First-principles data

trigonal BaP<sub>2</sub>Pt<sub>2</sub>Y (space group P-3m1) / r²SCAN / average QTAIM charge of Ba 1.32 e / average QTAIM charge of Y 1.90 e / average QTAIM charge of Pt -0.94 e / average QTAIM charge of P -0.68 e